Calculated properties

| crystal | system | functional | remark | Xe projectile depth at deepest penetration (from the topmost host atom, positive downward) [angstrom] | closest-approach distance r_min of the projectile to any bromine atom [angstrom] | closest-approach distance r_min of the projectile to any silicon atom [angstrom] | highest recoil energy among the slab's silicon atoms [eV] | highest recoil energy among the slab's bromine atoms [eV] |
|---|---|---|---|---|---|---|---|---|
| (100)-oriented Si slab with a 2×1 reconstruction and every dimer atom singly terminated by Br | one impact of a neutral 25 eV Xe atom, incidence normal to the surface, impact site 0.1 Å from the uppermost Si atom, passing 0.77 Å from Br sitting 2.1 Å above the top and 0.10 Å from Si sitting at the top, target at 0 K | r2SCAN molecular dynamics | one trajectory, not a mean | -1.52 | 2.03 | 2.71 | 1.50 | 15.56 |